Computed values

According to HISS, the (110) surface of FeF2 (space group C2/m) (6.5 Å film) (remark: not the ground state) has a computed energy gap of 4.29 eV.